DFT results

| Crystal | Symmetry | measured | Method | Shear modulus [GPa] | Young's modulus [GPa] | Poisson ratio | Density [g/cm³] | Hydrostatic bulk modulus [GPa] | Universal anisotropy index |
|---|---|---|---|---|---|---|---|---|---|
| MgBr2 | P-3m1 | density = 3.7 g/cm³ (298 K) | r2SCAN+rVV10 | 12.4 | 31.2 | 0.26 | 3.85 | 18.6 | 3.0 |
| Ca3PBr3 | I4132 | - | r2SCAN+rVV10 | 19.7 | 48.1 | 0.22 | 3.24 | 28.6 | 0.47 |
| MnOSe | Pnma | - | r2SCAN+rVV10 | 28.7 | 71.5 | 0.25 | 5.31 | 35.5 | 6.4 |
| AgZr5 | P4/mmm | - | r2SCAN | 39.8 | 105 | 0.32 | 7.02 | 95.5 | 1.1 |
| C20H20I2N8 | P-1 | - | r2SCAN+rVV10 | 6.1 | 16.0 | 0.31 | 1.93 | 11.0 | 18 |
| Ni16Cr6Si7 G phase | - | - | r2SCAN | 100 | 255 | 0.27 | 7.16 | 187 | 0.01 |
| Ga6Fe6Yb | Immm | - | r2SCAN | 74.2 | 185 | 0.25 | 8.41 | 124 | 0.62 |
| PdNiY2 | P21/m | - | r2SCAN | 24.4 | 66.6 | 0.37 | 6.73 | 81.6 | 1.3 |
| Ti3WZn2 | P4/mmm | - | r2SCAN | 57.5 | 151 | 0.31 | 8.08 | 132 | 0.94 |
| Mg4Pt5Zn | P4/mmm | - | r2SCAN | 69.0 | 179 | 0.30 | 12.4 | 147 | 0.70 |
| Ti4O | Pmmm | - | r2SCAN | 96.4 | 237 | 0.23 | 4.88 | 144 | 0.16 |
| NiP2O6 | C2/c | - | r2SCAN+U | 47.4 | 118 | 0.24 | 3.46 | 74.8 | 0.54 |
| Pd7InS2 | I4/mmm | - | r2SCAN | 34.6 | 96.2 | 0.39 | 9.64 | 148 | 0.16 |
| Mn4GeS8 | F222 | - | r2SCAN | 19.2 | 46.2 | 0.20 | 3.47 | 16.4 | 3.6 |
| beta-LiUO6As | P-1 | - | r2SCAN | 22.9 | 59.5 | 0.30 | 5.29 | 42.2 | 1.6 |
| SnAu6Sr12 | Im-3 | - | r2SCAN | 8.8 | 23.6 | 0.34 | 5.76 | 24.2 | 0.87 |
| MgNbZnIn | Pmmm | - | r2SCAN | 68.0 | 167 | 0.23 | 6.88 | 101 | 0.15 |
| Y4SiAsTe2 | P2/m | - | r2SCAN+rVV10 | 46.6 | 115 | 0.23 | 5.50 | 71.1 | 0.76 |
| Ca2LaCu2Al7 | R-3m | - | r2SCAN | 54.6 | 132 | 0.21 | 3.83 | 75.6 | 0.06 |
| orthorhombic YF3 | Pnma | density = 5.069 g/cm³ (orthorhombic YF3 type, X-ray density, X-ray diffraction) | r2SCAN | 55.5 | 145 | 0.30 | 5.06 | 116 | 0.94 |
| SnZr2SiTe2 | P-4m2 | - | r2SCAN | 57.7 | 143 | 0.24 | 7.10 | 89.1 | 0.65 |
| Mn2Cr3V3 | Pmmm | - | r2SCAN | 87.7 | 205 | 0.17 | 6.70 | 103 | 0.27 |
| brackebuschite (Pb2MnV2O9H) | - | - | r2SCAN+U | 30.9 | 80.9 | 0.31 | 6.12 | 68.6 | 0.85 |
| PtGeS | P213 | - | r2SCAN | 87.2 | 218 | 0.25 | 9.69 | 147 | 0.26 |